Calculated properties

HSE06 on r2SCAN geometries run on a-InGaZnO4 at a low density of 5.53 g/cm³, O atom (neighbours Zn at 1.95 Å (which has 5 O), Zn at 1.97 Å (4 O), In at 2.11 Å (6 O), Zn at 2.30 Å (4 O); 2.5 Å from the defect) at interstitial H (charge -1; as H on metal; nearest metals Zn at 1.7 Å, In at 1.9 Å, Zn at 3.0 Å, Ga at 3.3 Å and Ga at 3.5 Å) (remark: such values missed their lab check; a learned potential made the glass; usually not the lowest form at this charge; the sign means little, as η is near 1) finished: ¹⁷O quadrupolar coupling constant C_Q = -2.65 MHz, quadrupolar asymmetry = 0.93